Simulation summary

Sn₂Mg₂Li (R3̄m) was studied in r2SCAN, where its formation enthalpy equals -0.12 eV/atom. Re2AlSi (P21) was studied in r2SCAN, where its magnetic moment per atom equals 0.00 μB/atom. Within a fit to the RPA's screening (on r²SCAN's bands), elpasolite NaCs₂SbCl₆ is found to have a screening parameter of 1.22 Å⁻¹. DyLaOSe₂ (P4/nmm) was studied in r2SCAN, where its volume equals 24.2 Å³/atom. In₂LiSe₃I (Cm) was studied in HSE06, where its calculated lowest direct bandgap equals 2.20 eV. Within HSE06, V₃K₅F₂₀ (P1̄) is found to have a calculated electronic band gap of 3.48 eV. Within HSE06, wurtzite InP is found to have a formation enthalpy of -0.33 eV/atom. In the lab, InP (F-43m) shows a formation enthalpy of -88.7 kJ/mol, or -0.46 eV/atom (298 K). SrAs (P6̄2m) (gap: HSE06, wavelength: 589, thickness: 500) was studied in r²SCAN+rVV10 with independent particles and HSE06's gap, where its polarization-dependent absorption edge shift equals 0.15 eV, its α at λ = 589 nm equals 2.27 per μm, its theoretical maximum solar cell efficiency for a film 500 nm thick equals 6.1 % and its independent-particle electronic dielectric constant equals 7.45.